Simulation summary

| Crystal | Space group | System | Method | E_vac − E_VBM [eV] | experimental value |
|---|---|---|---|---|---|
| aluminium oxide(100) surface | Cmc2_1, No. 36 | 19.4 Å thick film | PBEsol | 8.61 | - |
| InGa2Al2P5(100) surface | I-4m2, No. 119 | 5.9 Å thick film | HSE06 | 5.69 | - |
| PbBi2S4 | R-3m, No. 166 | two-dimensional crystal, thickness of 2 layers | SCAN | 6.34 | - |
| Ga3As2Sb | P31m | (10-10) surface, 18.5 Å film | TASK | 4.80 | - |
| Cs2RbI3(100) surface | Immm, No. 71 | 10.6 Å thick film | r2SCAN | 5.38 | - |
| Rb2TiF5(100) surface | Immm, No. 71 | 10.0 Å thick film | r2SCAN+D3(BJ) | 1.84 | - |
| Zn2SiF8(010) surface | C2/m, No. 12 | 9.7 Å thick film | r2SCAN+D3(BJ) | 8.92 | - |
| InSbTe2(11-20) surface | R3m, No. 160 | 6.4 Å thick film | HSE06 | 4.37 | - |
| InGa2AlO6 | R-3 | (11-20) surface, 5.2 Å film | LDA | 7.40 | - |
| Ga2Al3AsSb4 | Cm | (010) surface, 6.4 Å film | r2SCAN | 5.12 | - |
| CdS | Pmmn | (010) surface, 19.1 Å film | r2SCAN | 6.19 | CdS (P63mc): ionisation energy 7.21 eV |
| CsRbZn2P2(11-20) surface | P-3m1, No. 164 | 4.1 Å thick film | r2SCAN+D3(BJ)-ATM | 2.98 | - |